DFT results

half-Heusler MgPtSb
functional: HSE12s
min. optical phonon freq. at Γ (imag. as negative): 138.8 cm-1

ordered Na₀.₅K₀.₅In₀.₅Ga₀.₅F₃ in F4̄3m, no. 216
functional: DFT (LDA)
computed band-gap energy: 3.88 eV

AlB2P2As in I-4m2, +1% biaxial strain in the (001) plane
functional: SevenNet-l3i5 (machine-learned potential)
volume: 14.9 Å³ per atom

TaNbMo3 in R3m
functional: MACE-MPA-0 (machine-learned potential)
bulk elastic modulus: 284 GPa

K2MoF5 in P4/mmm
functional: TPSS
remark: not the ground state
maximum site-projected spin moment: 2.557 Bohr magnetons

TiPd in P4/nmm, no. 129
functional: DFT-HSE06
remark: without LO-TO splitting
highest phonon wavenumber at q = 0 (without LO–TO splitting): 288 cm-1

Cs₂FCl in R3̄m, no. 166
functional: DFT-r2SCAN
min. optical phonon freq. at Γ (imag. as negative): 49.85 cm-1

Ba5SSe4 in Immm
functional: r²SCAN+D3(BJ)
remark: doubtful: it includes the strain energy of another functional's geometry
enthalpy of formation: -2.43 eV per atom